Calculated properties

Compound  Symmetry  Theory  Remark  ΔHf [eV per atom]
WTiTe4  Cm  DFT-r2SCAN  doubtful: it includes the strain energy of another functional's geometry  -0.3